Q: What does HSE06 give for Zn on Si's site next to interstitial F in diamond cubic Si (Fd-3m) (net spin 1 μB at charge 0 and 0 μB at charge -1)?
A: The configuration coordinate displacement ΔQ for the 0/-1 transition is 1.73 amu^½ Å and the largest atomic displacement between the 0 and -1 charge states is 0.18 angstrom.

Q: What does HSE06 give for a N-on-O substitution (NO) in ordered Hf0.5Zr0.5O2 (Pc) (at an O site coordinated by 2 Hf and 1 Zr (mean distance 2.11 Å), magnetic moment 1 μB in charge state +2 and 0 μB in charge state +1, metastable configuration in charge state +1)?
A: The configuration coordinate displacement ΔQ for the +2/+1 transition is 2.65 amu^½ Å and the largest atomic displacement between the +2 and +1 charge states is 0.22 angstrom.